{"compound": "K4CdBi2", "space_group": "R-3m", "method": "LDA", "remark": "doubtful", "hole mass (harmonic mean over directions) [m_e]": 1.236}
{"compound": "cubic Zr-Ag compound Zr3Ag", "space_group": "#223", "system": "palladium incorporated on the silver sublattice, with 25% palladium", "method": "PBEsol+DMFT", "largest lasting moment of a d shell in the paramagnet [μB]": 0.029, "largest instantaneous moment of a d shell [μB]": 0.835}
{"compound": "tetragonal neptunium boride (NpB6)", "space_group": "#123", "system": "neutral boron vacancy defect (site 2 of 2), calculated in a cell of 28 atoms", "method": "BEEF-vdW", "remark": "doubtful", "net spin moment of the cell [μB]": 0.457, "largest spin moment on one atom [μB]": 3.802}
{"compound": "monoclinic ordered In0.5Ga0.5Se0.75Te0.25", "space_group": "#6", "system": "nanosheet, layer count 1", "method": "r²SCAN+D3(BJ)-ATM", "remark": "doubtful", "ionization potential [eV]": 6.2}